First-principles data

amorphous Si63B29Al8 oxynitride with 63% N was studied in r2SCAN+rVV10 (remark: a learned potential made the glass), where its mass per unit volume equals 2.657 g cm⁻³, its Young's modulus E equals 163 GPa, its mean cation coordination number equals 3.70, its average nearest-neighbor bond length equals 1.654 angstrom and its formation energy per atom (E_form) equals -1.62 eV atom⁻¹.
amorphous Si93Zr7 oxynitride with 62% N was studied in r2SCAN+rVV10 (remark: a learned potential made the glass), where its mass per unit volume equals 3.052 g cm⁻³, its Young's modulus E equals 184 GPa, its mean cation coordination number equals 4.13, its average nearest-neighbor bond length equals 1.748 angstrom and its formation energy per atom (E_form) equals -1.75 eV atom⁻¹.
Te0.45Ge0.34Se0.21 glass was studied in r2SCAN+rVV10 (remark: a learned potential made the glass), where its mass per unit volume equals 5.123 g cm⁻³, its Young's modulus E equals 21.3 GPa, its mean coordination equals 2.73, its average nearest-neighbor bond length equals 2.595 angstrom and its formation energy per atom (E_form) equals -0.0157 eV atom⁻¹.
Within r2SCAN+rVV10, aluminum silicon oxynitride glass (Al0.89Si0.11O0.964N0.394) (remark: a learned potential made the glass) is found to have a mass per unit volume of 3.138 g cm⁻³, a Young's modulus E of 178 GPa, a mean cation coordination number of 4.35, an average nearest-neighbor bond length of 1.822 angstrom and a formation energy per atom (E_form) of -2.60 eV atom⁻¹.
La0.53Te0.47O1.73 glass was studied in r2SCAN+rVV10 (remark: a learned potential made the glass), where its mass per unit volume equals 5.802 g cm⁻³, its Young's modulus E equals 50.9 GPa, its mean cation coordination number equals 5.64, its average nearest-neighbor bond length equals 2.343 angstrom and its formation energy per atom (E_form) equals -2.49 eV atom⁻¹.
amorphous Ge40As29Te31 was studied in r2SCAN+rVV10 (remark: a learned potential made the glass), where its mass per unit volume equals 5.328 g cm⁻³, its Young's modulus E equals 34.9 GPa, its mean coordination equals 3.10, its average nearest-neighbor bond length equals 2.572 angstrom and its formation energy per atom (E_form) equals 0.0863 eV atom⁻¹.
Within r2SCAN+rVV10, Al0.54La0.46Ox glass (remark: a learned potential made the glass) is found to have a mass per unit volume of 4.829 g cm⁻³, a Young's modulus E of 98.3 GPa, a mean cation coordination number of 5.47, an average nearest-neighbor bond length of 2.193 angstrom and a formation energy per atom (E_form) of -3.49 eV atom⁻¹.
Sn0.52In0.31Si0.11Ga0.06O1.81 glass was studied in r2SCAN+rVV10 (remark: a learned potential made the glass), where its mass per unit volume equals 6.130 g cm⁻³, its Young's modulus E equals 118 GPa, its mean cation coordination number equals 5.57, its average nearest-neighbor bond length equals 2.054 angstrom and its formation energy per atom (E_form) equals -1.90 eV atom⁻¹.
Ge0.34Se0.33Te0.33 glass was studied in r2SCAN+rVV10 (remark: a learned potential made the glass), where its mass per unit volume equals 4.841 g cm⁻³, its Young's modulus E equals 19.6 GPa, its mean coordination equals 2.67, its average nearest-neighbor bond length equals 2.516 angstrom and its formation energy per atom (E_form) equals -0.0725 eV atom⁻¹.
Al0.5La0.41Si0.09O1.54 glass was studied in a learned potential, where its density (d) equals 4.489 g cm⁻³, its total atomic number density equals 70.40 atoms/nm³ and its mean cation coordination number equals 5.357.
Within r2SCAN, Co-P glass (10 at.% P, balance Co) (remark: a learned potential made the glass) is found to have a mass per unit volume of 8.519 g cm⁻³, a mean coordination of 12.4, an average nearest-neighbor bond length of 2.491 angstrom and a formation energy per atom (E_form) of 0.00898 eV atom⁻¹.
Si0.61Sr0.39O1.61 glass was studied in r2SCAN+rVV10 (remark: a learned potential made the glass), where its mass per unit volume equals 3.363 g cm⁻³, its Young's modulus E equals 64.0 GPa, its mean cation coordination number equals 5.15, its average nearest-neighbor bond length equals 2.139 angstrom and its formation energy per atom (E_form) equals -3.15 eV atom⁻¹.
Fe0.55B0.26Nb0.19 glass was studied in r2SCAN (remark: a learned potential made the glass), where its mass per unit volume equals 7.532 g cm⁻³, its mean coordination equals 12.0, its average nearest-neighbor bond length equals 2.525 angstrom and its formation energy per atom (E_form) equals -0.0364 eV atom⁻¹.
amorphous Si78Zr22 oxynitride with 76% N was studied in r2SCAN+rVV10 (remark: a learned potential made the glass), where its mass per unit volume equals 3.669 g cm⁻³, its Young's modulus E equals 197 GPa, its mean cation coordination number equals 4.45, its average nearest-neighbor bond length equals 1.866 angstrom and its formation energy per atom (E_form) equals -1.61 eV atom⁻¹.
Within r2SCAN, Ni0.51N0.28Si0.21 glass (remark: a learned potential made the glass) is found to have a mass per unit volume of 6.182 g cm⁻³, a mean coordination of 8.86, an average nearest-neighbor bond length of 2.350 angstrom and a formation energy per atom (E_form) of -0.222 eV atom⁻¹.
Si0.52Al0.28Ge0.2O1.86 glass was studied in r2SCAN+rVV10 (remark: a learned potential made the glass), where its mass per unit volume equals 2.676 g cm⁻³, its Young's modulus E equals 68.3 GPa, its mean cation coordination number equals 4.08, its average nearest-neighbor bond length equals 1.692 angstrom and its formation energy per atom (E_form) equals -2.73 eV atom⁻¹.